NiN2S2 (C2/m), neutral nickel vacancy, 35-site supercell, all Δμ = 0 relative to the elemental phases; LDA (remark: doubtful: it includes the strain energy of another functional's geometry); formation energy: 2.7 eV
SnSi9 (I-4), neutral tin vacancy, 40-atom supercell, Sn-rich conditions; GGA-PBEsol (remark: doubtful); formation energy: 3.6 eV